Computed values

BaSrZrSnO6 (space group #216)
functional: rigid-ion Morse (force field)
remark: doubtful: the cell and its end members may not have kept one structure
mixing energy relative to Ba2ZrSnO6 and Sr2ZrSnO6 in the Fm-3m structure: 2.125 meV atom⁻¹